First-principles data

crystal & system & theory & d$_{min}$(Al–Rh), adsorbate Al to surface Rh [Å] & shortest Al(adsorbate)–Al(surface) bond length [Å] & d$_{min}$(H–Rh), adsorbate H to surface Rh [Å] & longest Al-C bond length in the adsorbate [Å] & intra-adsorbate Al–H bond length [Å] \\
\hline
AlH(CH3)2 adsorbed on Al/Rh-terminated RhAl(110) precovered with 3.0 CH2CHCH2 per nm² & 1.01 nm² cell & rev-vdW-DF2 & 2.58 & 3.04 & 1.65 & 2.00 & 1.97 \\